DFT results

- Hg1 Na2 S2 [C2/m, monoclinic]: HSE06 calculated least direct gap 3.51 eV